DFT results

r²SCAN predicts that H|Ge1Si1|Cl at −1.5% strain with 17×10¹² holes per cm² has an electric-field-induced change in E$_{g}$ of 43 meV and a capacitive effective thickness of 1.68 nm.